Simulation summary

BaSiClF5 (space group I4mm) | r2SCAN (remark: doubtful) | hole mass (harmonic mean over directions): 5.165 m_e
Ga$_{2}$Zn$_{2}$Ir$_{2}$TiHf (space group P-4m2) | HSE06 (remark: doubtful: the gap is so narrow that the bands may be inverted) | hole mass (harmonic mean over directions): 0.457 m_e